First-principles data

We ran r2SCAN on the (11-2) surface of NiTi2S4 (C2/m) and found that its γ_surf is 0.54 J/m2.

We ran r2SCAN+rVV10 on a (2 2 1) slab of Cu3AuI4 (copper gold iodide) (P-43m, No. 215) and found that its γ_surf is 0.22 J/m2.

When the (11-1) surface of La3CuO6 (P2/m) is calculated with r2SCAN+U (remark: may be polar), the γ_surf is 1.04 J/m2.

When a (3 1 2) slab of NbCs2I4F2 (I4/mmm, No. 139) is calculated with r2SCAN+rVV10, the γ_surf is 0.19 J/m2.

We ran r2SCAN on a (1 1 0) slab of SiSe2 (Pna2_1, No. 33) and found that its γ_surf is 0.49 J/m2.

When a (0 0 1) slab of CuCrO4 (copper chromium oxide) (P2_1/m, No. 11) is calculated with r2SCAN+U+rVV10, the γ_surf is 0.51 J/m2.

We ran r2SCAN+rVV10 on a (0 1 0) slab of Ba5SiB2N6 (Imm2, No. 44) and found that its γ_surf is 0.82 J/m2.

When a (0001) slab of Zr19Te20 (zirconium telluride) (R3m, No. 160) is calculated with PBEsol, the γ_surf is 0.14 J/m2.

We ran r2SCAN on the (100) surface of TiSn7O16 (Immm) and found that its γ_surf is 1.25 J/m2.

When a (1 2 0) slab of InZnAsSe3 (Pmn2_1, No. 31) is calculated with r2SCAN+rVV10, the γ_surf is 0.42 J/m2.

We ran r2SCAN on a (3 1 0) slab of MnCo4Ge6 (manganese cobalt germanide) (I-42m, No. 121) and found that its γ_surf is 1.36 J/m2.

We ran r2SCAN on a (1 1 0) slab of Ta-Zn compound Ta5Zn (Cmmm, No. 65) and found that its γ_surf is 2.51 J/m2.

When the (3-1-21) surface of LiAuSc6I12 (R-3) is calculated with r2SCAN+rVV10, the γ_surf is 0.29 J/m2.

We ran r2SCAN on a (1 1 0) slab of Li7AsO2 (Fd-3m, No. 227) (a different cut) (remark: perhaps lowered by a distortion) and found that its γ_surf is 1.04 J/m2.

When a (1 1 0) slab of Ni4GeP (Pnma, No. 62) (spin-unpolarized) is calculated with r2SCAN, the γ_surf is 1.41 J/m2.

We ran r2SCAN+rVV10 on the (101) surface of Ag2CdGeS4 (I-4) and found that its γ_surf is 0.51 J/m2.

When a (11-26) slab of Ba3Cu4P2 (barium copper phosphide) (P-3m1, No. 164) is calculated with r2SCAN+rVV10, the γ_surf is 0.80 J/m2.

When a (1 1 1) slab of SnIrRh2MgGe (Pnma, No. 62) is calculated with r2SCAN, the γ_surf is 1.44 J/m2.

When a (0 1 -1) slab of Tc2Ti15Pb2Ca13O48 (P1, No. 1) is calculated with r2SCAN, the γ_surf is 1.17 J/m2.

When the (111) surface of Cs3MgCl5 (I4/mcm) is calculated with r2SCAN+rVV10 (remark: perhaps lowered by a distortion), the γ_surf is 0.30 J/m2.

We ran r2SCAN on the (310) surface of CsLi4BaSrLaAl12N16 (I-4) (remark: may be polar) and found that its γ_surf is 1.46 J/m2.

When the (311) surface of PdRuO4 (Cmmm) is calculated with r2SCAN, the γ_surf is 1.27 J/m2.

We ran r2SCAN on a (1 0 1) slab of TcMg16Sb7N24 (Pm, No. 6) (remark: may be polar) and found that its γ_surf is 1.15 J/m2.

When the (101) surface of MgZnPtO4 (Imma) is calculated with r2SCAN (remark: may be polar), the γ_surf is 1.76 J/m2.

We ran r2SCAN on the (10-10) surface of KWO3 (P63/mmc) and found that its γ_surf is 1.15 J/m2.

We ran r2SCAN+U+rVV10 on a (1 0 0) slab of CsMoTcO7 (cesium molybdenum technetium oxide) (Pmn2_1, No. 31) and found that its γ_surf is 0.39 J/m2.

We ran r2SCAN on a (0 0 1) slab of inverse spinel Al2NiO4 (Imma, No. 74) (remark: may be polar) and found that its γ_surf is 1.93 J/m2.

When a (1 2 1) slab of SrCa2N2 (strontium calcium nitride) (Ibca, No. 73) is calculated with r2SCAN+U (remark: may be polar), the γ_surf is 0.99 J/m2.

We ran r2SCAN on the (10-11) surface of ScAlO3 (P63/mmc) and found that its γ_surf is 1.62 J/m2.

When a (1 0 0) slab of Al8In10ZnSiP20 (P1, No. 1) is calculated with r2SCAN+rVV10 (remark: may be polar), the γ_surf is 1.21 J/m2.

When the (101) surface of SmRuGe (Pnma) is calculated with r2SCAN, the γ_surf is 1.08 J/m2.

We ran r2SCAN on a (1 0 1) slab of Cs8N22O2 (P4_2cm, No. 101) and found that its γ_surf is 0.16 J/m2.